Relaxed structures from a DFT study of interstitial H near the interface of Al2O3 on Al0.25Ga0.75N(0001)

They can include metastable forms and reference structures, such as a clean host or a free molecule. Learned potentials proposed many of the starting structures, and made any amorphous part.

A periodic cell (Al142Ga112H9N150O158, net moment 1 μB), relaxed in HSE06:
571
Lattice="11.037 11.47 0 -11.92 11.47 0 -0.3357 -0.4538 23.5157" pbc="T T T"
N -8.433 12.357 0.009
N 3.045 12.357 0.019
N -6.347 14.658 0.033
N 5.131 14.65 0.047
N 2.526 3.998 0.122
N -0.531 4.794 0.119
N -3.639 5.494 0.072
N 0.797 10.092 0.068
N 2.084 15.47 0.121
N -0.974 16.265 0.12
N -4.081 16.968 0.072
N 0.352 21.56 0.058
N 0.355 1.683 0.207
N 4.707 6.293 0.208
N -4.558 8.59 0.182
N 6.915 8.596 0.19
N -7.535 9.328 0.249
N -0.09 13.153 0.207
N -3.202 13.869 0.158
N 8.28 13.869 0.158
N 4.265 17.761 0.208
N 1.731 7.082 0.286
N -1.441 7.844 0.329
N 3.942 9.331 0.256
N -2.37 10.923 0.331
N 9.11 10.923 0.33
N -5.389 11.634 0.312
N 6.089 11.635 0.324
N 1.289 18.552 0.285
N -1.885 19.315 0.328
Ga -8.92 10.624 0.746
Al -6.749 12.936 0.71
Al 4.727 12.93 0.73
Ga -9.738 13.648 0.728
Ga 1.737 13.65 0.727
Ga -4.576 15.192 0.688
Ga 6.903 15.189 0.69
Ga -1.005 3.006 0.755
Ga 1.219 5.254 0.807
Ga -1.911 6 0.81
Ga -4.943 6.763 0.781
Al 3.482 7.576 0.85
Ga 2.561 10.626 0.762
Ga -0.528 11.34 0.811
Ga -1.449 14.476 0.756
Ga -7.604 15.937 0.767
Ga 3.874 15.935 0.769
Ga 0.776 16.725 0.807
Ga -2.353 17.472 0.81
Ga -5.386 18.236 0.782
Al 3.041 19.045 0.848
Ga -0.968 22.81 0.809
Ga 0.351 8.353 0.855
Ga -2.816 9.093 0.9
Ga 8.661 9.095 0.9
Al -5.815 9.834 0.85
Al 5.659 9.838 0.864
Al -3.645 12.189 0.886
Al 7.837 12.189 0.884
Ga -0.091 19.824 0.853
N -6.748 12.895 2.644
N -0.967 2.97 2.709
N 4.308 4.497 2.728
N -4.961 6.795 2.738
N 6.516 6.801 2.738
N 3.392 7.564 2.737
N -5.81 9.876 2.731
N -8.953 10.663 2.701
N 2.544 10.671 2.724
N 4.722 12.865 2.676
N -9.766 13.635 2.705
N 1.705 13.64 2.703
N -1.413 14.44 2.709
N -4.526 15.202 2.689
N 6.951 15.195 2.691
N 3.867 15.961 2.73
N 2.951 19.031 2.736
N 1.235 5.302 2.761
N -1.872 6.013 2.766
N 0.388 8.308 2.797
N -2.756 9.089 2.817
N 8.718 9.092 2.818
N 5.653 9.892 2.751
N -0.539 11.372 2.754
N 10.939 11.372 2.752
N -3.693 12.152 2.765
N 7.793 12.154 2.763
N 0.791 16.772 2.761
N -2.314 17.485 2.765
N -0.057 19.776 2.795
Ga 2.545 3.974 3.345
Ga -7.616 9.372 3.34
Ga 3.861 9.369 3.348
Al -5.443 11.651 3.337
Al 6.054 11.654 3.339
Al -8.468 12.391 3.333
Al 2.994 12.402 3.338
Ga -6.286 14.675 3.316
Ga 5.191 14.664 3.32
Ga 2.102 15.446 3.346
Ga 0.363 1.697 3.354
Ga -0.534 4.747 3.381
Ga -3.652 5.501 3.358
Ga 4.746 6.288 3.353
Al 1.677 7.045 3.376
Ga -1.414 7.806 3.383
Ga -4.527 8.574 3.403
Ga 6.946 8.581 3.406
Ga 0.802 10.117 3.398
Ga -2.326 10.891 3.393
Ga 9.156 10.891 3.393
Ga -0.084 13.169 3.355
Ga -3.195 13.945 3.353
Ga 8.288 13.946 3.354
Ga -0.977 16.217 3.381
Ga -4.094 16.976 3.358
Ga 4.306 17.754 3.352
Al 1.234 18.515 3.375
Ga -1.859 19.277 3.383
Ga 0.355 21.585 3.395
H -7.166 11.199 4.223
N 6.076 11.649 5.241
N 0.305 1.724 5.314
N -2.701 2.476 5.314
N 2.539 3.981 5.3
N -0.555 4.707 5.343
N -3.671 5.544 5.313
N -6.687 6.311 5.311
N 4.791 6.316 5.312
N 1.662 7.037 5.275
N -1.446 7.838 5.335
N -7.646 9.374 5.312
N 3.836 9.388 5.3
N -10.658 10.128 5.343
N 0.823 10.127 5.345
N -2.305 10.839 5.348
N 9.169 10.84 5.347
N -5.386 11.655 5.26
N -8.532 12.382 5.276
N 2.959 12.368 5.256
N -0.132 13.193 5.314
N -3.138 13.95 5.315
N -6.279 14.687 5.278
N 5.2 14.683 5.28
N 2.099 15.446 5.299
N -0.996 16.178 5.342
N -4.112 17.015 5.313
N 1.218 18.503 5.275
N -1.888 19.309 5.335
N -4.492 8.561 5.357
N 6.985 8.563 5.357
Al -0.981 2.96 5.946
Ga -4.068 3.734 5.916
Ga 4.316 4.509 5.891
Ga 1.218 5.258 5.95
Ga -1.878 6.026 5.921
Al -4.951 6.805 5.909
Al 6.527 6.807 5.909
Ga -8.055 7.569 5.92
Ga 3.426 7.583 5.915
Ga 0.345 8.329 5.936
Al -2.745 9.086 5.931
Al 8.731 9.086 5.931
Ga -5.844 9.864 5.922
Ga 5.629 9.869 5.913
Al -8.936 10.631 5.932
Al 2.549 10.633 5.924
Ga -3.62 12.156 5.932
Ga 7.841 12.151 5.924
Ga -6.745 12.91 5.914
Ga 4.731 12.899 5.9
Ga 1.652 13.663 5.945
Al -1.417 14.43 5.946
Ga -4.507 15.205 5.917
Ga 3.875 15.974 5.89
Ga 0.777 16.722 5.95
Ga -2.319 17.497 5.921
Ga -0.097 19.797 5.936
Ga -0.093 -0.08 5.962
Ga 2.079 2.206 5.954
Ga -0.531 11.389 5.962
N 4.269 4.498 7.833
N -4.946 6.808 7.798
N 6.532 6.808 7.798
N -2.726 9.1 7.828
N 8.752 9.1 7.827
N -8.914 10.609 7.83
N 2.566 10.609 7.825
N 3.828 15.966 7.832
N -0.058 -0.049 7.921
N 2.054 2.233 7.931
N -0.982 2.907 7.859
N -4.043 3.702 7.87
N 1.25 5.229 7.927
N -1.861 6.013 7.864
N -8.047 7.621 7.872
N 3.432 7.624 7.869
N 0.348 8.317 7.886
N -5.893 9.877 7.867
N 5.585 9.878 7.861
N -0.499 11.421 7.921
N -3.633 12.178 7.891
N 7.842 12.177 7.884
N -6.761 12.919 7.861
N 4.717 12.917 7.852
N 1.616 13.699 7.924
N -1.421 14.377 7.859
N -4.483 15.172 7.871
N 0.809 16.697 7.927
N -2.303 17.483 7.863
N -0.094 19.787 7.886
Ga -6.72 6.298 8.415
Ga 4.757 6.301 8.414
Ga -4.516 8.618 8.44
Ga 6.96 8.62 8.437
Ga -6.293 14.71 8.443
Ga 5.185 14.706 8.438
Al 0.327 1.691 8.545
Al -2.731 2.451 8.458
Al 2.571 3.974 8.482
Ga -0.572 4.72 8.504
Ga -3.638 5.524 8.467
Ga 1.679 7.056 8.507
Ga -1.421 7.795 8.504
Al -7.623 9.378 8.47
Al 3.856 9.38 8.467
Ga -10.672 10.095 8.538
Ga 0.81 10.096 8.536
Ga -2.282 10.887 8.502
Ga 9.194 10.888 8.499
Ga -5.418 11.664 8.503
Ga 6.058 11.664 8.5
Ga -8.527 12.395 8.511
Ga 2.954 12.393 8.509
Al -0.111 13.161 8.542
Al -3.171 13.923 8.461
Al 2.13 15.441 8.479
Ga -1.013 16.19 8.504
Ga -4.079 16.995 8.467
Ga 1.236 18.524 8.508
Ga -1.863 19.265 8.504
N -2.702 2.473 10.342
N -6.708 6.279 10.335
N 4.77 6.28 10.335
N -3.143 13.944 10.344
N 2.653 3.983 10.393
N -3.667 5.538 10.416
N -4.539 8.7 10.374
N 6.939 8.701 10.372
N -7.624 9.415 10.367
N 3.855 9.416 10.365
N -2.262 10.885 10.449
N 9.216 10.885 10.447
N -6.316 14.743 10.378
N 5.162 14.742 10.375
N 2.211 15.452 10.39
N -4.109 17.009 10.416
N 0.303 1.683 10.497
N -0.602 4.701 10.476
N 1.695 7.03 10.481
N -1.416 7.761 10.452
N -10.628 10.045 10.503
N 0.852 10.045 10.502
N -5.458 11.678 10.465
N 6.02 11.678 10.463
N -8.553 12.364 10.481
N 2.927 12.363 10.479
N -0.137 13.154 10.495
N -1.044 16.171 10.476
N 1.253 18.499 10.482
N -1.857 19.231 10.451
Ga -4.074 3.717 10.916
Ga 1.234 5.202 10.891
Ga -4.515 15.189 10.918
Ga 0.793 16.671 10.89
Al -1.021 2.935 11.042
Al 4.384 4.564 10.988
Ga -4.973 6.868 10.96
Ga 6.505 6.869 10.958
Ga -7.982 7.598 10.97
Ga 3.497 7.599 10.97
Ga -2.73 9.108 11.001
Ga 8.748 9.109 10.999
Al -5.884 9.909 10.987
Al 5.595 9.91 10.986
Ga -6.796 12.986 11.027
Ga 4.682 12.985 11.025
Al -1.461 14.405 11.042
Al 3.942 16.032 10.986
Ga 2.084 2.233 11.066
Ga 0.341 8.257 11.144
Al -8.925 10.602 11.111
Al 2.554 10.603 11.109
Ga -3.636 12.161 11.056
Ga 7.841 12.161 11.054
Ga 1.644 13.702 11.065
Ga -0.101 19.726 11.145
Ga -1.94 6.012 11.171
Ga -11.979 11.287 11.183
Ga -0.499 11.288 11.183
Ga -2.381 17.482 11.17
H -3.597 12.191 12.595
H 7.88 12.19 12.594
O 1.156 4.991 12.72
O -4.871 7.35 12.723
O 6.607 7.351 12.722
O -6.144 9.908 12.728
O 5.334 9.908 12.726
O 6.894 14.837 12.748
O 0.715 16.46 12.72
O -7.595 7.48 12.772
O 3.883 7.481 12.772
O -2.402 8.959 12.822
O -7.181 13.492 12.846
O 4.298 13.492 12.845
O -4.584 14.837 12.751
O -7.183 16.232 12.754
O 4.296 16.23 12.752
O -2.844 20.429 12.821
O -1.073 2.978 12.868
O -8.885 10.787 12.907
O 2.594 10.788 12.906
O -1.514 14.448 12.868
O 1.879 2.43 12.99
O -2.471 6.113 13.006
O 0.239 7.874 13.048
O -0.237 10.727 12.989
O 1.438 13.899 12.989
O -2.913 17.583 13.005
O -0.202 19.344 13.047
O -0.679 22.197 12.989
Al -3.313 7.648 13.557
Al -6.228 14.852 13.628
Al 5.251 14.852 13.627
Al -3.755 19.118 13.556
Al -2.722 2.849 13.748
Al 0.512 3.563 13.667
Al -6.149 8.294 13.693
Al 5.33 8.295 13.692
Al -3.162 14.319 13.749
Al 0.071 15.032 13.666
Al 3.998 6.042 13.797
Al 0.838 6.372 13.786
Al -7.311 10.734 13.834
Al 4.168 10.735 13.833
Al 3.557 17.511 13.796
Al 0.397 17.841 13.785
Al -0.896 9.194 13.945
Al -1.338 20.664 13.944
Al -8.593 13.63 13.984
Al 2.886 13.629 13.983
Al -10.336 11.152 14.19
Al 1.143 11.152 14.19
O -0.363 5.355 14.598
O 2.414 6.17 14.647
O -3.223 12.749 14.623
O 8.255 12.748 14.622
O -0.806 16.825 14.597
O 1.973 17.639 14.647
Al -2.144 5.705 14.795
O -4.504 8.561 14.753
O 6.974 8.562 14.752
O -6.369 11.869 14.816
O 5.109 11.869 14.815
O -7.764 14.993 14.848
O 3.715 14.993 14.847
Al -2.586 17.175 14.794
O -6.368 6.78 14.911
O 5.111 6.781 14.912
O -7.228 9.305 14.866
O 4.251 9.306 14.865
O -2.452 3.955 15.049
O -1.881 7.6 14.989
O -8.813 12.154 14.993
O 2.666 12.154 14.992
O -2.893 15.425 15.049
O -2.323 19.07 14.988
O 0.447 0.797 15.067
O 0.751 9.647 15.124
O -1.993 10.194 15.114
O 9.485 10.194 15.114
O 0.006 12.268 15.068
O -5.222 14.379 15.084
O 6.258 14.379 15.082
O 0.309 21.116 15.123
Al -1.746 11.916 15.261
Al 9.732 11.916 15.259
O 0.844 3.351 15.4
Al -4.868 12.552 15.434
Al 6.61 12.552 15.433
O 0.402 14.821 15.4
O -3.953 5.851 15.534
O -4.394 17.321 15.533
Al -3.462 9.54 15.838
Al 8.016 9.54 15.837
Al -4.962 7.239 16.006
Al 6.516 7.239 16.006
Al -3.973 4.137 16.182
Al -4.414 15.607 16.182
Al -0.116 4.74 16.329
Al -0.558 16.21 16.328
Al 2.361 6.346 16.419
O -4.198 11.008 16.404
O 7.279 11.008 16.404
Al -7.399 12.22 16.355
Al 4.08 12.22 16.354
Al 1.92 17.815 16.418
Al 0.553 1.929 16.558
Al -7.445 9.026 16.555
Al 4.033 9.027 16.554
Al 0.112 13.4 16.558
Al -7.563 15.325 16.59
Al 3.915 15.324 16.589
O -8.961 8.097 16.728
O 2.518 8.098 16.728
O -1.164 1.285 16.779
O -1.728 5.689 16.818
Al 0.991 9.105 16.772
O -1.605 12.755 16.78
O -2.17 17.159 16.818
Al 0.549 20.574 16.771
O 0.746 6.139 16.867
Al -1.832 7.469 16.91
O 0.304 17.609 16.866
Al -2.273 18.939 16.908
O -3.488 8.173 16.979
O -5.761 12.799 17.034
O 5.717 12.8 17.033
O -3.93 19.643 16.978
O -8.097 13.73 17.139
O 3.381 13.73 17.137
O -6.166 7.943 17.221
O 5.313 7.945 17.222
O -5.986 15.883 17.233
O 5.492 15.88 17.232
O 3.273 5.11 17.288
O -0.67 8.773 17.302
O -7.523 10.657 17.297
O 3.955 10.658 17.297
O 2.83 16.579 17.288
O -1.113 20.243 17.301
O -0.203 3.412 17.554
O -0.644 14.882 17.554
O -2.984 3.702 17.667
O -3.425 15.172 17.667
Al -4.75 11.75 17.927
Al 6.728 11.751 17.927
Al -1.864 2.384 17.952
O -10.41 12.796 18
O 1.07 12.797 18.001
Al -2.305 13.854 17.953
O -9.915 9.801 18.36
O 1.563 9.802 18.362
Al -2.398 5.242 18.559
O -3.429 12.571 18.647
O 8.049 12.572 18.647
Al -2.839 16.713 18.558
Al -8.654 13.704 18.817
Al 2.822 13.703 18.814
O -1.754 7.109 18.861
Al -6.414 7.582 18.944
Al 5.063 7.585 18.944
O -2.195 18.583 18.861
Al -1.197 9.212 18.975
Al -1.644 20.678 18.974
O -5.575 10.702 19.085
O 5.901 10.705 19.087
Al -10.401 11.382 19.099
Al 1.08 11.384 19.102
Al -6.032 16.018 19.054
Al 5.446 16.013 19.052
O 2.104 3.592 19.216
Al 2.925 5.22 19.244
O -2.795 10.016 19.219
O 8.68 10.017 19.219
Al -7.396 10.567 19.212
Al 4.081 10.568 19.213
O -0.634 10.925 19.185
O 1.663 15.061 19.218
Al 2.483 16.689 19.244
O -1.078 22.392 19.182
Al 0.276 3.363 19.337
O 4.645 5.922 19.301
O -7.741 8.729 19.261
O 3.737 8.731 19.263
Al -0.167 14.834 19.338
O 4.205 17.388 19.3
O 1.681 6.563 19.359
O 1.239 18.032 19.358
O -0.925 2.062 19.482
O -0.837 4.84 19.5
Al 1.939 8.366 19.528
O -8.524 11.993 19.469
O 2.953 11.993 19.471
O -1.367 13.534 19.483
O -7.136 14.667 19.532
O 4.342 14.663 19.533
O -1.279 16.312 19.498
Al 1.498 19.835 19.525
O -3.953 5.114 19.577
Al -2.076 11.863 19.569
Al 9.402 11.861 19.567
O -4.393 16.589 19.576
Al -0.188 6.572 19.695
Al -4.371 9.601 19.726
Al 7.104 9.605 19.729
Al -0.63 18.042 19.695
O -4.991 8.013 19.809
O 6.484 8.017 19.812
O 0.113 8.427 19.957
O -0.328 19.897 19.956
O -10.34 11.12 21.014
O 1.139 11.122 21.02
O 0.542 3.527 21.22
O 3.04 5.037 21.176
O -7.501 10.526 21.186
O 3.977 10.528 21.191
O -5.213 13.476 21.225
O 6.266 13.474 21.23
O 0.099 14.999 21.221
O 2.599 16.507 21.175
O -9.437 8.585 21.343
O 2.041 8.587 21.347
O -2.639 11.996 21.293
O 8.84 11.996 21.292
O -8.522 13.671 21.424
O 2.958 13.67 21.43
Al -6.702 14.33 21.419
Al 4.776 14.325 21.421
O 5.344 16.148 21.426
O -6.134 16.154 21.422
O -2.551 3.764 21.481
Al -3.896 5.041 21.516
O -0.671 6.285 21.459
O -4.248 9.67 21.497
O 7.226 9.674 21.499
Al -8.743 11.843 21.542
O -2.993 15.236 21.481
Al -4.338 16.515 21.515
O -1.116 17.756 21.458
O -3.467 6.838 21.606
O -6.663 7.554 21.598
O 4.813 7.558 21.602
O -1.462 9.195 21.629
Al 0.468 9.518 21.632
Al 2.736 11.843 21.55
O -3.913 18.313 21.609
O -1.908 20.664 21.622
Al 0.025 20.986 21.625
Al -0.893 4.463 21.715
Al -1.336 15.934 21.717
Al 2.234 3.554 21.752
Al -4.86 7.987 21.754
Al 6.614 7.992 21.759
Al -3.598 13.508 21.777
Al 7.882 13.507 21.778
Al 1.793 15.024 21.752
Al 4.46 5.813 21.856
Al -7.815 8.918 21.898
Al 3.662 8.922 21.905
Al 4.02 17.28 21.856
Al -1.858 7.457 22.018
Al -2.739 10.392 22.027
Al 8.739 10.393 22.026
Al -2.302 18.928 22.017
H 0.014 1.208 22.704
H -0.432 12.678 22.703
H 1.365 6.652 22.783
H -5.69 11.158 22.804
H 5.782 11.161 22.815
H 0.923 18.122 22.782
